When the dissociation of SiH3CH3* into SiH2CH3* and H* on the Si-terminated TaSi2(10-12) surface precovered with 11.8 Si atoms/nm² (supercell area of 1.53 nm²) is calculated with rev-vdW-DF2 (remark: not checked against measurements), the reaction energy (each species adsorbed separately) is -1.12 eV.
We ran HSE06 on a nickel interstitial defect (Ni_i) in monoclinic arsenic triselenide (remark: a lower state may be missing; less sure for a partly filled d or f shell; a charge may not be stable; this method missed its lab check) and found that its transition level above valence band (0/-2) is 1.96 eV and its transition level below conduction band (0/-2) is 0.08 eV.
When a C atom (bonded to 3 H and C) of intact adsorbed EtCOOH on (001)-oriented anatase TiO2 after surface hydroxylation (4.7 × 10¹⁴ terminal OH groups/cm²) (coverage 0.78 × 10¹⁴ cm⁻²) is calculated with r²SCAN ΔSCF on r²SCAN+rVV10 geometries (remark: not checked against measurements; the real surface's full reconstruction is left out), the core-level C 1s binding-energy shift (relative to C bonded to 3 H and C in gaseous EtCOOH) is -0.58 eV, the initial-state part of the C 1s shift (relative to C bonded to 3 H and C in gaseous EtCOOH) is 0.62 eV and the final-state (screening) part of the C 1s shift (relative to C bonded to 3 H and C in gaseous EtCOOH) is -1.20 eV.
When an H atom (neighbours Zn at 1.77 Å (which has 2 O), Zn at 1.95 Å (4 O), Zn at 2.05 Å (2 O); nearest O at 2.55 and 2.73 Å) at an O vacancy with one H 2.6 Å away (charge -1; as H on metal; the missing O was bonded to 1 Ga and 2 Zn; the metals nearest to the vacant site are Zn at 1.4 Å, Zn at 1.5 Å, Zn at 1.8 Å, Ga at 2.5 Å and Zn at 2.9 Å) in amorphous ternary oxide containing gallium and zinc in a mole ratio of 1 to 5 is calculated with LAK on r²SCAN geometries (remark: such values missed their lab check, which had only other elements; a learned potential made the glass; it may ionize in a larger cell; metals trap two of the electrons, and in HSE06 such forms are almost never as stable as charge +1), the quadrupole coupling C_Q of ²H is 0.031 MHz and the field-gradient asymmetry η is 0.60.
When a Ga-site vacancy close to the Al2SiO5/GaN(0001) interface (GaN (0001) Ga-face against Al2SiO5, interface 1, 6.1 Å into GaN, site bonded to 4 N) is calculated with r2SCAN (remark: one site in one model; a metastable level in HSE06; the defect moves or rebonds away from this site; not converged with the cell's size; the same calculation in HSE06 missed its lab check), the transition level above valence band of GaN (+3/0) is 0.39 eV.
We ran r2SCAN on an O atom (neighbours Ga at 1.84 Å (which has 4 O), Ga at 1.90 Å (5 O), In at 2.11 Å (5 O); 2.9 Å from the defect) at an O vacancy (charge +2; the missing O was bonded to 2 Ga and 1 Zn; nearest metals Ga at 1.9 Å, Zn at 2.6 Å, Ga at 2.6 Å, Ga at 3.3 Å and Zn at 3.4 Å) in amorphous 1:3:2 indium-gallium-zinc oxide (remark: such values missed their lab check; a learned potential made the glass) and found that its quadrupole coupling C_Q of ¹⁷O is 7.03 MHz and its field-gradient asymmetry η is 0.14.
We ran HISS on interstitial H next to interstitial N in wurtzite GaN (P63mc) (net spin 0 μB at charge +2 and 1 μB at charge +1) (remark: the pair isn't bound at some charges; such values missed their lab check) and found that its relaxation energy (charge +2, from the geometry of charge +1) is 0.98 eV, its Huang Rhys factor (charge +2, from the geometry of charge +1) is 30, its effective phonon energy (charge +2, along the +2/+1 configuration coordinate) is 30 meV, its relaxation energy (charge +1, from the geometry of charge +2) is 1.31 eV, its Huang Rhys factor (charge +1, from the geometry of charge +2) is 30 and its effective phonon energy (charge +1, along the +2/+1 configuration coordinate) is 41 meV.
We ran RPBE//r²SCAN+rVV10 on the etch step (*C)2SiF2 + HF(g) + H2O(g) → (*C)SiF3 + *CH + H2O(g) (HF breaking the Si-C back bond, with H2O as the proton's relay; once the site has reacted with 1 HF) on hydrogen-terminated 4H-SiC(0001) with one Si-H bond per top-layer Si atom (cell area 0.98 nm²) (remark: not checked against measurements; a better way to the gas may need less; on the hexagonally stacked one of this polytype's two terraces; other bonds change too) and found that its desorption energy of the gaseous product is -0.04 eV.